Pd$_{4}$Te$_{3}$Se$_{2}$ (C2/m, monoclinic); r2SCAN meta-GGA; reflectivity for light of wavelength 450 nm: 63 %; reflectivity for light of wavelength 550 nm: 71 %; reflectivity for light of wavelength 633 nm: 74 %; reflectivity for light of wavelength 650 nm: 75 %
RbK3Np2Se6 (C2/m); r2SCAN+rVV10; VB1–VB2 splitting in the spin channel of the VBM: 0.02 eV